PBEsol at r2SCAN's lattice run on α-quartz SiO2 [P3221], B on Si's site next to a vacancy of O, charge +1, C1 symmetry, local vibrational mode: the 2nd highest of 4 (remark: its lab check passed, but had no case like this) finished: harmonic wavenumber = 1317 cm⁻¹
rev-vdW-DF2 run on a-Si3N4 surface model with NH2 and NH terminations (areal densities of 4.3 and 4.3 nm⁻², respectively), band of the bend of NH bonded to two Si (the 3rd highest in wavenumber of 3 such; one mode per cell), supercell cross-section 1.2 nm² (remark: such values missed their lab check in r2SCAN+rVV10; one small patch, and a learned potential made the glass) finished: harmonic wavenumber = 960 cm⁻¹
HSE06 at r2SCAN's lattice run on monoclinic HfO2 [P21/c], C on O's site next to Sc on Hf's site, charge +3, at a 3-fold site of O, C1 symmetry, local vibrational mode: the 2nd highest of 3, an asymmetric O-C-O stretch (remark: its lab check passed, but had no case like this) finished: harmonic wavenumber = 1144 cm⁻¹
rev-vdW-DF2 run on H-saturated Si(100)-2×1 (two H per dimer, one on each Si), band of the Si-H stretch of SiH bonded to three Si (2 modes per cell) at the reacting site after the step Si-H* + RuCp2 → Si-Ru(C5H5)* + CpH, supercell cross-section 1.2 nm² (remark: the product may have lower forms) finished: mean harmonic wavenumber weighted by IR intensity = 2062 cm⁻¹
PBEsol at r2SCAN's lattice run on α-Al2O3, defect pair of the Al vacancy and the H interstitial, charge -2, C1 symmetry, local vibrational mode: the 2nd highest of 3, a bend or wag of H across its bond to O finished: harmonic wavenumber = 1037 cm⁻¹
HSE06 at r2SCAN's lattice run on 4H-SiC [No. 186], defect pair of a P dopant on a Si site and the H interstitial, 4H polytype, charge 0, Cs symmetry, local vibrational mode: the 3rd highest of 5 finished: harmonic wavenumber = 1386 cm⁻¹